Calculated properties

crystal	space group	theory	result
thallium plutonium hafnium selenide (Tl3Pu2HfSe6)	C2/m	r²SCAN+rVV10	shortest Hf–Se distance 2.70 angstrom; shortest Pu–Se distance 2.92 angstrom; shortest Tl–Se distance 3.24 angstrom
ThCr2Si2-type TlCo2Se2	I4/mmm	r²SCAN	shortest Co–Se distance 2.43 angstrom; shortest Tl–Se distance 3.43 angstrom
vanadium nickel silicide (VNi6Si)	P4/mmm	r²SCAN	NN Ni–Ni separation 2.46 angstrom; shortest Ni–Si distance 2.46 angstrom; shortest V–Ni distance 2.47 angstrom
C6H13InO3	P1	r²SCAN+rVV10	shortest H–C distance 1.09 angstrom; shortest C–O distance 1.22 angstrom; shortest In–C distance 2.15 angstrom
Y5Cu2Zn	I4/mcm	r²SCAN	NN Cu–Cu separation 2.78 angstrom; shortest Y–Cu distance 2.90 angstrom; shortest Y–Zn distance 3.19 angstrom
yttrium copper antimonide (Y4Cu3Sb8)	I-42m	r²SCAN	shortest Cu–Sb distance 2.59 angstrom; NN Sb–Sb separation 3.06 angstrom; shortest Y–Cu distance 3.17 angstrom
intermetallic Ca2Ni16In	R3m	r²SCAN	NN Ni–Ni separation 2.36 angstrom; shortest Ni–In distance 2.47 angstrom; shortest Ca–Ni distance 2.84 angstrom
K5Ti2F12	P1	r²SCAN+U	shortest Ti–F distance 1.86 angstrom; shortest K–F distance 2.56 angstrom
thallium mercury manganese chloride (TlHgMn2Cl8)	P-1	r²SCAN+U+rVV10	shortest Mn–Cl distance 2.33 angstrom; shortest Hg–Cl distance 2.57 angstrom; shortest Tl–Cl distance 3.24 angstrom
zirconium chromium silicide (ZrCrSi)	Pnma	r²SCAN	shortest Cr–Si distance 2.51 angstrom; shortest Zr–Si distance 2.73 angstrom
terbium manganese boride (Tb3MnB7)	Cmcm	r²SCAN	NN B–B separation 1.72 angstrom; shortest Mn–B distance 2.27 angstrom; shortest Tb–B distance 2.63 angstrom
intermetallic Ta3VIr4	P2/m	r²SCAN	shortest Ta–V distance 2.68 angstrom; shortest Ta–Ir distance 2.72 angstrom
intermetallic Ba14Rh3Ag6	P3m1	r²SCAN	shortest Ba–Rh distance 2.83 angstrom; shortest Ba–Ag distance 3.30 angstrom
B1 Li1 S4 Si1	I-4	r²SCAN	shortest B–S distance 1.94 angstrom; shortest Si–S distance 2.14 angstrom; shortest Li–S distance 2.42 angstrom
yttrium nickel rhodium germanide (Y2Ni3RhGe4)	P-4m2	r²SCAN	shortest Ni–Ge distance 2.33 angstrom; shortest Rh–Ge distance 2.44 angstrom; shortest Y–Ge distance 3.09 angstrom
potassium silver cadmium fluoride (KAg2Cd2F7)	Imm2	r²SCAN	shortest Cd–F distance 2.17 angstrom; shortest Ag–F distance 2.31 angstrom; shortest K–F distance 2.88 angstrom
intermetallic Mg3Rh2Ga9	Immm	r²SCAN	NN Ga–Ga separation 2.55 angstrom; shortest Rh–Ga distance 2.57 angstrom; shortest Mg–Rh distance 2.82 angstrom; shortest Mg–Ga distance 2.94 angstrom
intermetallic WMnRhIr	Pmmm	r²SCAN	shortest Mn–Rh distance 2.69 angstrom; shortest W–Ir distance 2.69 angstrom
magnesium zinc chromium nitride (Mg2ZnCrN4)	I-42m	r²SCAN	shortest Cr–N distance 1.74 angstrom; shortest Mg–N distance 2.05 angstrom; shortest Zn–N distance 2.06 angstrom
Eu4 F1 Na5 O16 Si4	I-4	r²SCAN	shortest Si–O distance 1.62 angstrom; shortest Eu–O distance 2.32 angstrom; shortest Na–O distance 2.37 angstrom; shortest Eu–F distance 2.56 angstrom
intermetallic CePtSn	P-62m	r²SCAN	shortest Pt–Sn distance 2.82 angstrom; shortest Ce–Pt distance 3.10 angstrom
intermetallic MgPd5Au2	I4/mmm	r²SCAN	shortest Mg–Pd distance 2.80 angstrom; shortest Pd–Au distance 2.80 angstrom; NN Pd–Pd separation 2.80 angstrom
intermetallic ScMn5Ga7	Imm2	r²SCAN	shortest Mn–Ga distance 2.54 angstrom; NN Mn–Mn separation 2.58 angstrom; shortest Sc–Ga distance 2.90 angstrom
intermetallic TaNb5Ru2	I4/mmm	r²SCAN	NN Nb–Nb separation 2.79 angstrom; shortest Nb–Ru distance 2.79 angstrom; shortest Ta–Nb distance 2.79 angstrom
strontium magnesium platinum antimonide (Sr2MgPt4Sb3)	P-4m2	r²SCAN	shortest Pt–Sb distance 2.62 angstrom; shortest Mg–Pt distance 2.67 angstrom; shortest Sr–Pt distance 3.47 angstrom
vanadium cobalt gallium boride (V2Co5GaB2)	P4/mbm	r²SCAN	shortest Co–B distance 1.99 angstrom; shortest Co–Ga distance 2.40 angstrom; shortest V–B distance 2.40 angstrom
lutetium cobalt boride (LuCo3B2)	P6/mmm	r²SCAN	shortest Co–B distance 2.05 angstrom; shortest Lu–B distance 2.87 angstrom
Ga1 Se5 Sr2 Te1	Cmc21	r²SCAN+rVV10	shortest Ga–Se distance 2.38 angstrom; shortest Te–Se distance 2.61 angstrom; shortest Sr–Se distance 3.12 angstrom
intermetallic Ti3Pt2In3	P-62m	r²SCAN	shortest Ti–Pt distance 2.71 angstrom; shortest Pt–In distance 2.90 angstrom
CaCo2SbN	Cmcm	r²SCAN	shortest Co–N distance 1.73 angstrom; shortest Co–Sb distance 2.55 angstrom; shortest Ca–N distance 2.63 angstrom
sodium uranium neptunium oxide (Na2UNpO6)	P21/c	r²SCAN+U	shortest Np–O distance 2.07 angstrom; shortest U–O distance 2.07 angstrom; shortest Na–O distance 2.38 angstrom
HfGeS3	Pnma	r²SCAN+rVV10	shortest Ge–S distance 2.43 angstrom; shortest Hf–S distance 2.51 angstrom